{"compound": "AsIn₄P₃", "space_group": "P4̄3m", "system": "argon interstitial defect (Arᵢ), ordered alloy", "method": "DD-RSH-CAM", "remark": "the carriers may be the host's own; a lower state may be missing; this method missed its lab check", "maximum stable charge state [e]": 2, "lowest value of q among the stable charge states [e]": 0.00}
{"compound": "amorphous oxide of In and Zn in the atomic ratio 1:2", "system": "O atom (bonded to 1 In and 3 Zn; 3.76 Å from the defect) at an O vacancy holding one H (charge -1; as H on metal; the missing O was bonded to 2 In and 2 Zn; nearest metals Zn at 1.9 Å, In at 1.9 Å, Zn at 2.4 Å, In at 2.6 Å and Zn at 3.0 Å)", "method": "LAK on r2SCAN geometries", "remark": "such values missed their lab check; a learned potential made the glass; it may ionize in a larger cell; metals trap two of the electrons, and in HSE06 such forms are almost never as stable as charge +1", "¹⁷O quadrupolar coupling constant C_Q [MHz]": -0.89}
{"compound": "Hf₀.₅Zr₀.₅O₂ in the polar orthorhombic Pca2_1 structure with Se substituted on 6.25% of the anion sites", "system": "fully relaxed, one Hf₁₆Zr₁₆O₆₀Se₄ SQS, uniform shift-across (SA) switching path through Pbcm, O passing through the cation planes", "method": "r2SCAN+rVV10", "remark": "this method missed its lab check; real films switch at far lower fields", "intrinsic Ec from the steepest slope of the path (forward) [MV/cm]": 7.9, "ideal coercive field from the steepest point of the switching energy profile, backward [MV/cm]": 6.5}
{"compound": "an α-In2Se3-type monolayer of In2SSe2 (Se-In-S-In-Se from the bottom)", "system": "in a form with sixfold metals and the middle anion centred (AbCaB), on its own relaxed lattice", "method": "DFT-LDA", "remark": "not checked against measurements", "energy difference ΔE with respect to the polar phase [meV per 5-atom cell]": 85.78}
{"compound": "N adsorbed on free-standing monolayer 1T-SnSe₂", "method": "r2SCAN+rVV10", "remark": "the same atoms are lower as another defect; not checked against measurements", "defect formation energy in the neutral charge state, with the chemical potential set by N₂ gas [eV]": 2.81}
{"compound": "4H-CSi", "system": "defect pair of carbon-site phosphorus and silicon-site vanadium, ground-state structure at each charge state q", "method": "r2SCAN meta-GGA", "remark": "not checked against measurements", "defect relaxation volume for q = 0 [Å³]": 15.1, "dE_f/dε for biaxial strain in the (001) plane, tension positive, q = 0 [meV/%]": -490, "dE_f/dε (uniaxial stress ∥ [100], tensile ε > 0, q = 0) [meV/%]": -196}
{"compound": "a-In–Ga–Zn–O with cation ratio In:Ga:Zn = 2:3:1", "system": "Ga atom (neighbours O at 1.81, 1.84, 1.84 and 1.94 Å; nearest metal Ga at 2.71 Å; 2.72 Å from the defect) at an O vacancy (charge +2; the missing O was bonded to 2 Ga and 1 Zn; nearest metals Zn at 2.2 Å, In at 2.5 Å, Ga at 2.7 Å, Ga at 3.0 Å and Zn at 3.2 Å)", "method": "HSE06 ΔSCF on r2SCAN geometries", "remark": "not checked against measurements; a learned potential made the glass; without the cell's charged background, about 0.2 eV higher per unit of positive charge", "ΔBE(Ga 2p) relative to the Ga mean in the defect-free film [eV]": 0.51}
{"compound": "β-Si₃N₄(0001) with OH at 6.0 × 10¹⁴ cm⁻² and NH at 6.0 × 10¹⁴ cm⁻²", "system": "ordered monolayer of the silanetriol C6H7F9O3Si (O-H* + R-Si(OH)3 → O-Si(OH)2R* + H2O, R = 1H,1H,2H,2H-perfluorohexyl), coverage 2 molecules nm⁻², 1 per surface cell", "method": "optB88-vdW on rev-vdW-DF2 geometries", "remark": "not checked against measurements; the silanes aren't cross-linked; the uncoated surface has a lower, rebuilt form", "energy change per molecule on reaction of the gas with the uncoated surface (negative if energy is released) [eV]": -1.44}